Calculated properties

ZnTe (P6422), -0.8% uniaxial strain parallel to [1-100]; PET-MAD-S 1.6 (machine-learned potential); strain energy Es: 0.439 meV atom⁻¹; σ (uniaxial, tension positive): -0.637 GPa
ZnCo2ZrHf (Imm2), +1.5% uniaxial strain parallel to [010]; MACE-MPA-0 (machine-learned potential); strain energy Es: 1.604 meV atom⁻¹; σ (uniaxial, tension positive): 2.147 GPa
trigonal Se (P3121), +1.6% biaxial strain in the (11-20) plane, other dimensions held; r²SCAN+rVV10; strain energy Es: 2.935 meV atom⁻¹; average in-plane stress (tensile positive): 1.189 GPa
lithium niobite (NbLiO2), +2% uniaxial strain parallel to [11-20]; PET-MAD-S 1.6+D3(BJ) (machine-learned potential); strain energy Es: 3.974 meV atom⁻¹; σ (uniaxial, tension positive): 6.675 GPa